Computed values

| Formula | Space group | System | Theory | Remark | Result |
|---|---|---|---|---|---|
| PbSc2B2O7 | R32 | -2% uniaxial strain parallel to [0001] | PET-OMAD-S (machine-learned potential) | - | energy relative to the unstrained cell 1.147 meV/atom; uniaxial stress, positive in tension -1.124 GPa |
| Sb2TaOsO8 | I-4 | - | r²SCAN | - | net moment 0.08 μB/atom |
| Mg3Cu5O8 | Pm | - | SevenNet-0 (machine-learned potential) | - | lowest optical phonon at the zone centre (negative if imaginary) 51.09 cm⁻¹ |
| β-H2CoO2 | - | (0001) plane strained biaxially by +1.6% | r2SCAN+rVV10 | doubtful: the average over energy may be far from the value at the Fermi level itself, and can even change the other way | density of states within about 0.2 eV of the Fermi level 1.056 states/eV per atom |